Computed values

formula, system, functional, remark, "Et − Ev (+2/+1), 4H-SiC [eV]", "Et − Ev (0/-1), 4H-SiC [eV]", "Et − Ev (0/-2), 4H-SiC [eV]", "Et − Ev (-1/-2), 4H-SiC [eV]"
substitutional P at a Si dangling-bond site with two C and one N back bonds near the nitrided SiO2/4H-SiC(11-20) interface, 0.7 Å into the 4H-SiC from interface 2, TASK, one site in one model; one charge is only metastable; the same calculation in HSE06 missed its lab check, -0.54, 3.65, 3.51, 3.36